At the r²SCAN+rVV10 level, Cu-MOF-74 (C8H2Cu2O6) shows a V_zz at the Cu nucleus of -8.40 ×10²¹ V/m², a (V_xx − V_yy)/V_zz at the Cu site of 0.61, an abs(C_Q) for Cu of 44.7 MHz, a highest pure quadrupole resonance frequency of copper of 23.7 MHz, a V_zz at the H nucleus of 2.90 ×10²¹ V/m² and a (V_xx − V_yy)/V_zz at the H site of 0.05.
At the DFT (r2SCAN) level, TiTa3 (P4/mmm, tetragonal) shows a DOS at E_F with SOC of 1.31 per eV per atom and a cohesion energy calculated with SO coupling of 6.75 eV per atom.
At the DFT (r2SCAN) level, MnCu8Ga2 (C2/m, monoclinic) shows a Mn 3d partial density of states at the Fermi level per eV per Mn atom of 0.33, a Cu 3d partial density of states at the Fermi level per eV per Cu atom of 0.084, a Ga 4s partial density of states at the Fermi level per eV per Ga atom of 0.073 and a Ga 4p partial density of states at the Fermi level per eV per Ga atom of 0.37.
According to r²SCAN+U, LiScPu2O8 (Cmmm, orthorhombic) has a net spin moment of 0.00 μB/atom.
According to DFT (r2SCAN), GdTcSi (P4/nmm, tetragonal) has a V_zz at the Gd nucleus of -6.84 ×10²¹ V/m², a (V_xx − V_yy)/V_zz at the Gd site of 0.00, an abs(C_Q) for Gd of 210 MHz, a highest pure quadrupole resonance frequency of gadolinium of 105 MHz, a V_zz at the Tc nucleus of 14.4 ×10²¹ V/m² and a (V_xx − V_yy)/V_zz at the Tc site of 0.00.
At the DFT (r2SCAN) level, Hf2MnFe (P4/mmm, tetragonal) shows an intensity reflection coefficient at 450 nm of 43 %, an intensity reflection coefficient at 550 nm of 38 %, an intensity reflection coefficient at 633 nm of 38 % and an intensity reflection coefficient at 650 nm of 39 %.
According to hybrid DFT (HSE06), HgTi2I6 (C2/m, monoclinic) has a largest magnitude of the magnetisation integrated over one Ti-centred atomic sphere of 0.94 Bohr magnetons.
According to DFT (r2SCAN), SrPd9Al2 (I41/amd) has a density of states at the Fermi energy of 0.38 per eV per atom.